Simulation summary

Formula, Space group, Case, Theory, Remark, Result
ZrC (zirconium carbide), #225, cobalt interstitial migration, RPBE on r²SCAN geometries, not checked against measurements, "migration barrier in all three dimensions 0.61 eV; solution energy at the highest saddle point, relative to bulk Co 5.67 eV"
gas-phase ligand exchange between Ni(CH₂CHCH₂)₂ and SiCl(CH₃)₃ to form Ni(CH₂CHCH₂)Cl and Si(CH₂CHCH₂)(CH₃)₃, -, -, transition-state theory with Eckart tunneling on ωB97M-V//ωB97X-D3(BJ), not checked against measurements, log10 of the per-collision reaction probability at 100 °C in the high-pressure limit -21.8; log10 of the per-collision reaction probability at 200 °C in the high-pressure limit -18.4; log10 of the per-collision reaction probability at 300 °C in the high-pressure limit -16.2; log10 of the per-collision reaction probability at 400 °C in the high-pressure limit -14.6
gas-phase dissociation PdCpH → PdCp + H, -, -, ωB97M-V//ωB97X-D3(BJ), not checked against measurements; a structure keeps a stray imaginary mode, D_0 2.33 eV
the reaction SiH2I2* → SiHI2* + H* on Si-terminated C54-TiSi2(111) precovered with 3.7 N(CH3)2 per nm², -, 1.36 nm² cell, rev-vdW-DF2, this method missed its lab check on clean surfaces' barriers; it may split as it lands, "intrinsic activation energy of the surface step, from the adsorbed reactant 1.01 eV"
α-cristobalite SiO₂(101) with a single-silanol density of 4.9 nm⁻², -, "reaction O-SiMe2Cl* + NH3 → O-SiMe2(NH2)* + HCl (co-reactant's ligand exchange; following O-H* + SiMe2Cl2 → O-SiMe2Cl* + HCl; the grafted Si is bonded to one O of the surface), simulation cell of area 1.63 nm²", RPBE//r²SCAN+rVV10, not checked against measurements, "energy of adsorption of the unreacted species (exothermic taken as negative) -0.30 eV; overall reaction energy ΔE (isolated reactants → isolated products) 0.45 eV; ΔE_rxn (separated reactants → separated products, best site found) 0.35 eV; reaction energy from isolated reactants to adsorbed products (before desorption) 0.27 eV; energy change on desorption of the product molecule (adsorbed → gas) 0.18 eV"
amorphous In-Ga-Zn oxide (In:Ga:Zn = 1:2:1), -, "In atom (bonded to 4 O at 2.02 to 2.06 Å), defect-free, quenched sample 6", LAK on r²SCAN geometries, "such values missed their lab check, which had only other elements; a learned potential made the glass", ¹¹⁵In quadrupolar coupling constant C_Q -177 MHz
monolayer Al₂SeTe₂ in the α-In₂Se₃ structure with atomic sequence Se–Al–Te–Al–Te from bottom to top, -, "vs. polar structure (tetrahedral metal below), AbCaB phase with octahedral metals and centred middle anion, lattice fixed to that of the polar structure", HSE06 on r²SCAN+rVV10 geometries, not checked against measurements, ΔE relative to the polar phase 284.39 meV per 5-atom cell
hydroxylated m-ZrO₂(1̄11) at a bridging OH coverage of 4.5 nm⁻², -, "C atom (in C12H10Co2O6; bonded to O, C and 2 Co) of reacted dicobalt hexacarbonyl tert-butylacetylene (rearranged), adsorption density 0.75 nm⁻²", r²SCAN on r²SCAN+rVV10 geometries, other products may be lower, "C Bader charge (ground state) 0.67 e; Bader charge on core-ionised C, counting the hole's positive charge -0.27 e; adsorbate's uptake of Bader electrons in response to core ionisation (overstates the charge transfer) 0.16"
undercoordinated Si atom with three O neighbours near the interface in model 2 of SiO₂ on Si(001), -, "2.6 Å into the amorphous SiO2 from interface 1, total charge 0, reaction: Si• + HF → Si-F + H", r²SCAN+rVV10, one path at one site in one model; not checked against measurements, "ΔE(∞), reactants and products each at infinite separation -1.18 eV"
HfZrO₄ (HZO), #7, "tantalum–hydrogen complex (Ta_Hf–Hᵢ), chemically ordered alloy, most stable configuration at every charge state", HSE06, not checked against measurements, "lowest principal value of the elastic dipole tensor for q = -2, EF = E_VBM (positive = expansive) -0.9 eV; intermediate principal double-force moment of the defect (elastic dipole, positive = expansive), charge -2, Fermi level at the top of the valence band 4.3 eV; maximum principal elastic dipole, charge -2, EF − E_VBM = 0 (positive for expansion) 15.0 eV"
amorphous InGaZnO₄ with an amorphous Al₂O₃ overlayer, -, added S atom (bonded to 3 Ga at 2.24 to 2.59 Å and 1 Zn at 2.27 Å; 2.6 Å into the amorphous InGaZnO4 from the interface) at an O vacancy with added S (charge 0; 2.6 Å into the amorphous InGaZnO4 from the interface) in a stack, HSE06 ΔSCF, atoms' shifts narrowly missed their lab check; one small model of the interface, "S 2p3/2 photoelectron binding energy Eb (from the a-InGaZnO₄ valence-band top, scale anchored to one experimental line) 159.29 eV"
lateral Ag diffusion within the coincidence-lattice interface of Rh(111) on Ti-terminated TiN(111), -, "commensurate 16:13 interface supercell, rotated 13.9°, TiN strained -0.4%/-0.4%", PBEsol, the same calculation in r2SCAN missed its lab check; an idealized interface, energy of substitutional Ag above the most favourable Ag configuration there 0.00 eV
ZnTe (F-43m) with As on 6.25% of the Te sites (1.1×10²¹ cm⁻³), -, "periodic array of neutral dopants, at the undoped r2SCAN+rVV10 lattice, no spin-orbit coupling", HSE06 on r²SCAN geometries, not checked against measurements, VBM position above EF 0.240 eV; depth of the Fermi level below the CBM 2.395 eV
OH-terminated α-Al₂O₃(0001) with 15.3 bridging OH nm⁻², -, "band of the symmetric C-H stretch of CH3 bonded to Si (3 modes per cell) at the reacting site before the step O-SiMe3* + TiCl4 → O-TiCl3* + SiMe3Cl (earlier: SiMe3(NMe2) binds at O-H and loses NMe2 as HNMe2), simulation cell of 1.4 nm²", rev-vdW-DF2, such values missed their lab check in r2SCAN+rVV10, intensity-weighted harmonic frequency ΣI_iω_i/ΣI_i 2922 cm-1
ZrO₂/SiO₂/(001) Si heterostructure, -, O atom (bonded to 2 Si at 1.67 to 1.68 Å with an angle of 168°; 1.7 Å from the defect's centre; 2.5 Å into the amorphous SiO2 from the Si/SiO2 interface at the channel's upper face) at interstitial H (charge +1; 1.0 Å into the amorphous SiO2 from the Si/SiO2 interface at the channel's upper face) in a stack, r²SCAN ΔSCF on HSE06 geometries, atoms' shifts narrowly missed their lab check; one small model of the interface, O 1s CLS vs. the same atom with the defect absent 0.83 eV
Co(0001) clean surface, -, "reaction Cl* + H* → HCl (ligand's removal by adsorbed hydrogen; following HCl → Cl* + H*), surface supercell of 0.84 nm²", r²SCAN+rVV10, -, E_ZPE(TS) − E_ZPE(initial state) -0.03 eV; zero-point vibrational contribution to the energy of reaction to the separated products -0.03 eV
"chlorine-on-oxygen substitutional defect in InGaZnO₄ (amorphous, low density, 5.24 g/cm³)", -, at the oxygen site bound to gallium at 1.82 and 1.89 Å and to zinc at 2.03 Å before defect formation, HSE06, a learned potential made the glass; not checked against measurements; one site in one model, "Fermi level, counted upwards from the conduction band minimum, at which the ion takes two electrons and parts into a neutral O vacancy and a distant ion (charge +1) 0.63 eV"
interstitial O near the interface of amorphous Al2O3 on amorphous In3GaZn2O8, -, "2.4 Å into the amorphous In3GaZn2O8 from interface 1, bonded to 2 Ga + 1 O at charge +2, bonded to 2 Ga + 1 Zn at charge -2", HSE06, one site in one model; the glass itself may hold the carrier; the defect moves or rebonds away from this site; not converged with the cell's size; this method missed its lab check, "(+2/+1) charge transition level above the VBM of amorphous In₃GaZn₂O₈ 0.47 eV; EC − Et (+2/+1, a-In₃GaZn₂O₈) 1.79 eV; (+2/+1) charge transition level above the VBM of amorphous Al₂O₃ 0.32 eV; EC − Et (+2/+1, a-Al₂O₃) 5.12 eV"
"diamond(111), with one H on each top C atom", -, "O atom (in ClMoO2; bonded to Mo; one of 2 alike) of the adsorbed product of the step C-H* + MoO2Cl2 → C-MoO2Cl* + HCl, coverage 1.14 per nm²", r²SCAN ΔSCF on r²SCAN+rVV10 geometries, "its lab check passed, but had no case like this; the product may have lower forms; less sure, as electrons probably drifted into a level that the hole pulls down", "O 1s core ionization energy (relative to the vacuum level of the surface with no adsorbate, calibrated using one experimental peak) 534.96 eV"
amorphous GaZnO_x (Ga/Zn = 1/2), -, "Ga atom (bonded to 4 O; 3.93 Å from the defect) at an O vacancy holding one H (charge -1; as H on metal; the missing O was bonded to 1 Ga and 2 Zn; nearest metals Zn at 1.3 Å, Zn at 2.0 Å, Ga at 2.7 Å, Ga at 3.2 Å and Ga at 3.4 Å)", HSE06 on r²SCAN geometries, "such values missed their lab check; a learned potential made the glass; metals trap two of the electrons, and in HSE06 such forms are almost never as stable as charge +1; the sign means little, as η is near 1", ⁷¹Ga NMR quadrupolar coupling parameter C_Q -17.6 MHz
the reaction SiH3CH3* → CH3* + SiH3* on Co/Si-terminated CoSi(100) precovered with 1.9 (Cp) per nm², -, 1.56 nm² cell, harmonic transition-state theory on optB88-vdW//rev-vdW-DF2, the same calculation in rev-vdW-DF2 missed its lab check on clean surfaces' barriers, "common logarithm of the rate constant of the back reaction in s⁻¹ per site, at 300 °C and unit coverages 3.7; log10(reaction probability per collision from the gas) at 300 °C, site blocking by the layer ignored -3.5"
wurtzite GaN, P63mc, "Al on Ga's site next to a vacancy of Ga, net spin 2 μB at charge -1 and 1 μB at charge -2", DD-r²SCAN, "such barriers missed their lab check, and real ones can be far lower", Marcus barrier for conduction-band electron capture by the -1 charge state 0.39 eV; Marcus barrier for hole capture in charge state -2 0.89 eV
α-quartz GeO2, P3121, interstitial Ti, HSE06, a lower state may be missing; less sure for a partly filled d or f shell; the host's gap may be too narrow; this method missed its lab check, (0/+1) thermodynamic transition level below the conduction band edge 1.08 eV
cubic yttrium oxide, #206, "cobalt-for-yttrium substitution (Co_Y), Y site surrounded by 6 O atoms averaging 2.28 Å away, m_tot(q = +3) = 5 μB, m_tot(q = +2) = 6 μB", HISS, the same atoms are lower as another defect; may be a broken-symmetry spin state; the spin is unsure; a lower electronic state was found; such values missed their lab check, "lattice relaxation energy in charge state +3, starting from the relaxed structure of charge state +2 1.36 eV; SHR in charge state +3, from the geometry of charge state +2 37; ħΩ (charge +3, +3/+2 configuration coordinate) 33 meV; lattice relaxation energy in charge state +2, starting from the relaxed structure of charge state +3 1.42 eV; SHR in charge state +2, from the geometry of charge state +3 37; ħΩ (charge +2, +3/+2 configuration coordinate) 34 meV"